Computed values

At the vdW-DF3-opt2 level, the (110) surface of NbRuRhAl (P4mm) (4.2 Å film) shows a computed band gap E_g of 0.0 eV.
According to HSEsol, the hexagonal HfCu2(10-11) surface (P6/mmm, hexagonal) (20.1 Å slab) has a computed band gap E_g of 0.0 eV.